Calculated properties

| Formula | Symmetry | System | Method | Remark | Result |
|---|---|---|---|---|---|
| Ca4AlGa3O10 | #42 | - | r2SCAN+rVV10 | - | E_form -2.84 eV atom⁻¹ |
| YTiPt4Al2 | #187 | - | DFT-LDA | - | density of states within about 0.2 eV of the Fermi energy 0.657 states/eV per atom |
| In2Se | #166 | at the lattice parameters of In2S | DFT (PBEsol) | without LO-TO splitting | top zone-centre optical mode 154 1/cm |
| CoGe4 | #68 | - | r2SCAN meta-GGA | doubtful | speed of sound (shear waves, polycrystal) 3.052 km/s; Debye temperature Θ_D from the average sound velocity 395.8 K |
| La4RuAu | #65 | - | PET-OMat-S (machine-learned potential) | - | E_form -0.34 eV atom⁻¹ |
| Ir4Ni | #87 | - | HSE06 hybrid DFT | - | cell volume per atom 13.4 Å^3/atom |
| KBaSeBr | P4/mmm | - | M06-2X | - | computed bandgap energy 5.20 eV |
| Mg2SiGeSb4 | #82 | - | AM05 | doubtful | static ε_r 16.7 |